According to DFT-LDA, ordered Cd0.5Hg0.5Ge0.5Si0.5P2 [I-4] has an E_mix (ref. Cd2GeSiP4 and Hg2GeSiP4, both I-4) of -0.101 meV per atom, a mh* (harmonic average over directions) of 0.237 mₑ, a Hill-averaged shear modulus GH of 42.48 GPa, a polycrystalline Young's modulus (Hill) of 109.6 GPa, an elastic constant C11 of 128.6 GPa and an elastic constant C12 of 68.66 GPa.